Computed values

rev-vdW-DF2 gives the band of the O-H stretch of hydrogen-bonded OH bonded to two Al (the higher in wavenumber of 2 such; one mode per cell) at the reacting site after the step O-H* + (O)2MoF4* → (O)3MoF3* + HF (earlier: MoF6 binds at O-H and loses F as HF, then the grafted group loses F as HF to another O-H) on hydroxylated α-Al2O3(0001), with 15.3 bridging OH per nm² (1.4 nm² cell) (remark: such values missed their lab check in r2SCAN+rVV10; the product may have lower forms) a harmonic frequency ω of 3453 cm⁻¹.
GGA-PBEsol predicts that the band of the bend of OH bonded to Si (3 modes per cell) at the reacting site before the step O-H* + SiMe3(NMe2) → O-SiMe3* + HNMe2 on α-quartz SiO$_2$(0001) surface with 9.7 geminal silanols/nm² (cell area 1.4 nm²) (remark: such values missed their lab check in r2SCAN+rVV10) has an intensity-weighted band centre (harmonic) of 1052 cm⁻¹.
r2SCAN+rVV10 predicts that the band of the antisymmetric deformation of CH3 bonded to C (mixed with the bend of CH bonded to two C and Ru; 2 modes per cell) at the reacting site after the step Ru(EtCp)2 → C14H17Ru* + H* (Ru(EtCp)2 dissociates at a C-H bond of an ethyl's CH3) on bare Ir(111) (1.0 nm² cell) (remark: such values missed their lab check in r2SCAN+rVV10; the product may have lower forms) has an intensity-weighted band centre (harmonic) of 1474 cm⁻¹ and a harmonic vibrational frequency upon H-to-D isotopic substitution of 1060 cm⁻¹.
HSE06-D3(BJ) gives the band of the bend of OH bonded to Si (mixed with the Si-O stretch of OH bonded to Si; the lower in wavenumber of 2 such; one mode per cell) at the reacting site after the step O-H* + HfCl4 → O-HfCl3* + HCl on (0001) surface of β-Si$_3$N$_4$ bearing 6.0 OH and 6.0 NH per square nanometer (cell area 1.5 nm²) (remark: such values missed their lab check in r2SCAN+rVV10; the product may have lower forms) a harmonic frequency ω of 853 cm⁻¹.
HSE06 at r2SCAN's lattice predicts that a pair made of a Ga-site vacancy and Si at the In position in CuAu-type In$_{0.5}$Ga$_{0.5}$As (In and Ga in alternate (001) planes (the real alloy is mostly random), charge -2, C1 symmetry, local vibrational mode: the 2nd highest of 3) has a harmonic mode frequency ω (64-site supercell, Brillouin zone sampled at one point) of 350 cm⁻¹.
r2SCAN+rVV10 gives the band of the Si-O stretch of O bonded to Ga and Si (mixed with the Ga-O stretch of O bonded to Ga and Si; one mode per cell) at the reacting site before the step O-SiH2(NHtBu)* + H2O → O-SiH2(OH)* + tBuNH2 (earlier: SiH2(NHtBu)2 binds at O-H and loses NHtBu as tBuNH2) on OH-terminated amorphous InGaZnO$_4$ (6.9 OH nm⁻²) (cell area 1.2 nm²) (remark: such values missed their lab check in r2SCAN+rVV10; one small patch, and a learned potential made the glass) a harmonic frequency ω of 984 cm⁻¹ and a harmonic vibrational frequency upon H-to-D isotopic substitution of 981 cm⁻¹.
r²SCAN gives B on Ge's site next to P on Ge's site in zinc-blende SiGe in F-43m (an ordered alloy, charge 0, Cs symmetry, local vibrational mode: the 8th highest of 10, in a phonon gap) (remark: its lab check passed, but had no case like this) a harmonic frequency ω of 290 cm⁻¹ and an ω$_{harm}$ (defect B: ¹¹B → ¹⁰B) of 291 cm⁻¹.
GGA-PBEsol predicts that the band of the skeletal bend at N bonded to two C and Ti (mixed with the skeletal bend at Ti bonded to three N, two O and three Ru; 2 modes per cell) at the reacting site after the step Ti(NMe2)4 → Ti(NMe2)3* + NMe2* on Ru(0001), with a quarter layer of O in hcp hollows (2×2) (cell area 1.0 nm²) (remark: such values missed their lab check in r2SCAN+rVV10; the product may have lower forms) has an intensity-weighted band centre (harmonic) of 346 cm⁻¹.
PBEsol at r2SCAN's lattice gives Be on Si's site next to Sc on Si's site in 4H-SiC in P63mc (4H polytype, charge -1, C1 symmetry, local vibrational mode: the only one, mostly of atoms other than the defect's Be, in a phonon gap) (remark: its lab check passed, but had no case like this; the structure may be metastable in r2SCAN; the structure changed as it relaxed) a harmonic mode frequency ω (96-site supercell, Brillouin zone sampled at one point) of 686 cm⁻¹.
rev-vdW-DF2 gives the band of the rock of CH3 bonded to Si (the highest in wavenumber of 3 such; 3 modes per cell) at the reacting site after the step N-H* + SiMe3(NMe2) → N-SiMe3* + HNMe2 on amine-functionalized monoclinic HfO$_2$(001) (3.8 bridging NH$_2$ per nm², 3.8 bridging OH per nm²) (cell area 1.1 nm²) (remark: such values missed their lab check in r2SCAN+rVV10; the product may have lower forms) an intensity-weighted band centre (harmonic) of 857 cm⁻¹.
r2SCAN+rVV10 gives the band of the symmetric N-H stretch of NH2 bonded to Al and Hf (one mode per cell) at the reacting site before the step N-H* + N-Hf(NH2)3* → (N)2Hf(NH2)2* + NH3 (earlier: HfCl4 binds at N-H and loses Cl as HCl, then NH3 replaces the grafted group's Cl with NH2, releasing HCl (three times)) on AlN(10$\bar{1}$0) with all Al on-top sites singly occupied by NH$_2$ and all N on-top sites by H (cell area 0.9 nm²) a harmonic frequency ω of 3423 cm⁻¹, a Morse-estimated fundamental ν$_{01}$ of 3264 cm⁻¹ and a harmonic vibrational frequency upon H-to-D isotopic substitution of 2477 cm⁻¹.
RPBE predicts that a pair made of Ta at the W position and N at the Se position in 2H-tungsten diselenide (2H polytype, at the measured lattice, charge 0, Cs symmetry, local vibrational mode: the 3rd highest of 4) has a harmonic frequency ω of 544 cm⁻¹.